Computed values

wurtzite AlN (space group P6₃mc), N–N complex (Nᵢ–Nᵢ), charge -1, spin 1/2, about C1 symmetry, nucleus: Al with 4 N at 1.82 to 1.90 Å, 4.18 Å from the atom with the most spin by PBEsol on HSE06 geometries → quadrupole coupling constant C_Q(²⁷Al) -5.05 MHz, ∫(ρ↑ − ρ↓) dV over the atom's Voronoi cell 0.007 electrons